DFT results

Q: What does r²SCAN give for monoclinic AgLiSe [C2/m]?
A: The theoretical band gap Eg is 0.94 eV.

Q: What does GGA-PBE give for orthorhombic PtCs₄I₂ [Cmmm]?
A: The V/N is 66.9 Å3/atom.

Task: estimate the r²SCAN result for orthorhombic Rh₄Y₄Si₇ [Cmcm].
Answer: V/N 17.7 Å3/atom

Task: estimate the GGA-PBE result for triclinic VBO₃ (vanadium(III) borate) [P-1].
Answer: theoretical density 4.48 g/cm^3, E_hull (compound itself excluded from the hull) 61 meV per atom and cohesive energy 6.47 eV/atom